Simulation summary

KYCuO3 in Imm2 | PBE | density of states within about 0.2 eV of the Fermi level 0.167 states/eV per atom
cubic perovskite PbMoO3 in Pm-3m | r2SCAN | density of states within about 0.2 eV of the Fermi level 0.398 states/eV per atom | shear modulus (Hill average) 53.34 GPa | Young's modulus (Hill average) 147.4 GPa | elastic constant C11 332.5 GPa | elastic constant C12 145.7 GPa | elastic constant C44 36.00 GPa
NiCuSe₂S₂ in P2/m, no. 10 | PBEsol | density of states within about 0.2 eV of the Fermi level 0.546 states/eV per atom
ruthenium dioxide in P4₂/mnm, no. 136 | r2SCAN | density of states within about 0.2 eV of the Fermi level 0.481 states/eV per atom | energy relative to the Pa-3 structure -62.78 meV/atom